Calculated properties

r2SCAN+rVV10 run on Hf5ZrN4(401) surface in C2/m finished: work function Φ = 3.64 eV
r2SCAN run on CoSbSe(102) surface in P2/m finished: work function Φ = 4.88 eV